Calculated properties

DFT-r2SCAN run on zinc telluride (space group F4̄3m) finished: average static dielectric constant = 10.4, average polar phonon energy = 26 meV, ⟨ħω_ph⟩ = 16 meV; vs measured: static permittivity = 10.4 (zincblende)
DFT-r2SCAN run on Cu₂HfTe₃ (space group C2/m), temp. 300 K finished: v_median of heat carriers along the axis of smallest κ = 1.2 km/s, median relaxation time of heat-carrying phonons along the lowest-κ direction = 34 ps